At the PBEsol level, BaCaN₄ (space group C2, #5) shows an E_form of -0.63 eV atom⁻¹.
According to HSE06, BaCaAuGa (space group R3m) (remark: doubtful: it includes the strain energy of another functional's geometry) has an E_form of -0.53 eV atom⁻¹.
At the LDA level, LiNa₃I₄ (space group I4̄2m, #121) (remark: doubtful: it includes the strain energy of another functional's geometry) shows an E_form of -1.42 eV atom⁻¹.
According to LAK, Sn2GeSi (space group C2) has an E_form of 0.10 eV atom⁻¹.
According to rSCAN, BaAuAl6 (space group P4/mmm) has an E_form of -0.36 eV atom⁻¹.
According to OFR2, HfZr3W4N4 (space group I4mm) has an E_form of -1.26 eV atom⁻¹.
According to rVV10, Ga₃AlP₃N (space group Pmm2, #25) (remark: doubtful: it includes the strain energy of another functional's geometry) has an E_form of -0.44 eV atom⁻¹.
According to r2SCAN+SOC, Li₂GeSe₃ (space group Imm2, #44) has an E_form of -0.89 eV atom⁻¹.
At the N12 level, LaPtPb₃ (space group I4mm, #107) shows an E_form of -0.30 eV atom⁻¹.
At the r2SCAN level, Pb₅SSe₂Te₂ (space group I4mm, #107) shows an E_form of -0.58 eV atom⁻¹.
According to r2SCAN+rVV10, KSbSe₂ (space group C2/c, #15) (remark: doubtful: it includes the strain energy of another functional's geometry) has an E_form of -0.81 eV atom⁻¹.
At the LDA level, RhPdAs (space group P4/nmm, #129) shows an E_form of -0.45 eV atom⁻¹.
According to PET-OMAD-S+D3(BJ) (machine-learned potential), Ca₂AsPS₆ (space group R3, #146) has an E_form of -1.05 eV atom⁻¹.
At the PBEsol+SOC level, SrThI6 (space group R-3) (remark: doubtful: it includes the strain energy of another functional's geometry) shows an E_form of -1.54 eV atom⁻¹.
At the PBEsol level, Ti₂Pt₂InSb (space group I4̄2d, #122) shows an E_form of -0.77 eV atom⁻¹.
At the PET-OMat-S (machine-learned potential) level, Al₅P₃AsSb (space group R3m, #160) shows an E_form of -0.45 eV atom⁻¹.
According to LDA, CaYAuTe₃ (space group Cmcm, #63) (remark: doubtful: it includes the strain energy of another functional's geometry) has an E_form of -1.13 eV atom⁻¹.
At the revTPSS level, CuIn2PSe2 (space group I-4m2) shows an E_form of -0.28 eV atom⁻¹.
At the r2SCAN level, Pt₃In₄ (space group R3̄m, #166) shows an E_form of -0.53 eV atom⁻¹.
According to vdW-DF-cx, HfTi₃Ga₄Sb₄ (space group I4mm, #107) (remark: doubtful: it includes the strain energy of another functional's geometry) has an E_form of -0.36 eV atom⁻¹.
According to optB88-vdW, Ga2SnSi3O11 (space group P1) (remark: doubtful: it includes the strain energy of another functional's geometry) has an E_form of -2.38 eV atom⁻¹.
According to r2SCAN-L, zeta′-Au₅Sn has an E_form of -0.01 eV atom⁻¹. Experimentally, it has a formation enthalpy of -34.8 kJ/mol (ζ′, hcp).
At the PBEsol level, K₃La₃S₃Te₂Se (space group Cm, #8) shows an E_form of -1.73 eV atom⁻¹.
According to vdW-DF-C09, BaRhGe3 (space group I4mm) has an E_form of -0.66 eV atom⁻¹.